DFT results

the entrance-channel complex for MoOF<sub>4</sub>(g) + HOSiH<sub>2</sub>OSiH<sub>2</sub>OH(g) → Mo(OSiH<sub>2</sub>OSiH<sub>2</sub>OH)(OH)F<sub>4</sub>(g) (singlet; path: proton relay through the neighboring OH; second reactant: a molecular model of a pair of neighbouring silanols; surface modeled: silica) was studied in ωB97X-D3(BJ), where its H-O distance (bond that the reaction breaks) equals 0.97 Å, its Mo-O distance (bond that the reaction forms) equals 2.37 Å, its Mo-O Mayer bond order (bond that the reaction forms) equals 0.28, its H-O distance (shorter bond that the reaction forms) equals 2.53 Å, its H-O Mayer bond order (shorter bond that the reaction forms) equals 0.03 and its H-O distance (longer bond that the reaction forms) equals 4.53 Å.
the reactant complex of the gas-phase reaction Ru(chd)(CO)2 + HOSiH2OSiH2OH → RuH(OSiH2OSiH2OH)(chd)(CO)2 (singlet; second reactant: a molecular model of a pair of neighbouring silanols; surface modeled: silica; chd: 1,3-cyclohexadiene) was studied in ωB97X-D3(BJ), where its H-O distance (bond that the reaction breaks) equals 0.96 Å, its H-O Mayer bond order (bond that the reaction breaks) equals 0.92, its Ru-H distance (bond that the reaction forms) equals 3.53 Å, its Ru-H Mayer bond order (bond that the reaction forms) equals 0.00, its Ru-O distance (bond that the reaction forms) equals 3.48 Å and its Ru-O Mayer bond order (bond that the reaction forms) equals 0.00.
the reactant complex of the gas-phase reaction CH3C(O)OH + Si(OCH3)(OSiH3)3 → CH3OH + Si(OSiH3)3(OC(O)(CH3)) (singlet; second reactant: a molecular model of a methoxy group; surface modeled: silica) was studied in ωB97X-D3(BJ), where its H-O distance (bond that the reaction breaks) equals 0.99 Å, its H-O Mayer bond order (bond that the reaction breaks) equals 0.92, its Si-O distance (bond that the reaction breaks) equals 1.65 Å, its Si-O Mayer bond order (bond that the reaction breaks) equals 1.09, its H-O distance (bond that the reaction forms) equals 1.71 Å and its H-O Mayer bond order (bond that the reaction forms) equals 0.08.
the transition state of the gas-phase reaction Mo(MeCp)(CO)(NO) + B(OH)(OSiH3)2 → MoH(OB(OSiH3)2)(MeCp)(CO)(NO) (singlet path; second reactant: a molecular model of boron's hydroxyl; surface modeled: silica) was studied in ωB97X-D3(BJ), where its H-O distance (breaking bond) equals 1.38 Å, its H-O Mayer bond order (breaking bond) equals 0.27, its Mo-H distance (forming bond) equals 1.74 Å, its Mo-H Mayer bond order (forming bond) equals 0.47, its Mo-O distance (forming bond) equals 2.16 Å and its Mo-O Mayer bond order (forming bond) equals 0.36.